Calculated properties

crystal; space group; case; functional; result
rhombohedral Rb₆Tl₈O₆Te; R3̄; -; r2SCAN+rVV10; volume 27.6 Å³/atom
tetragonal Sr₂BiH; P4/mmm; -; HSE06; calculated least direct gap 0.82 eV
tetragonal LuPt₂O₄; I4₁/a; -; r²SCAN; "density 12.76 g/cm³; energy above competing phases 29 meV/atom; cohesive energy 5.66 eV/atom; states at Fermi level 0.23 per eV per atom"
hexagonal HfFeP; P6̄2m; no spin; r²SCAN; calculated band gap 0.00 eV
CaHgZn; P63/mmc; -; r²SCAN; formation energy -0.44 eV/atom
rhombohedral Co₃SbO₆; R3; -; r2SCAN+U; density 6.31 g/cm³
tetragonal Ti(PO₄)Cl; P4/nmm; -; r2SCAN+rVV10; "shear modulus 30.9 GPa; Young's modulus 75.9 GPa"
rhombohedral Co₃V₂O₈; R3̄m; transition: Curie; r2SCAN+U fit to orders, mean field; mean-field Curie temperature by the fit to orders 27 K
hexagonal LuCo₅; P6/mmm; -; GGA-PBE; magnetic moment 1.20 μB/atom
tetragonal HfFe₈Al₄; I4/mmm; -; r²SCAN; formation energy -0.17 eV/atom
KMnP; P4/nmm; -; HSE06; calculated band gap 2.06 eV
orthorhombic Na₃Be₂Ge₃As; Cmcm; -; r2SCAN+rVV10; formation energy -0.22 eV/atom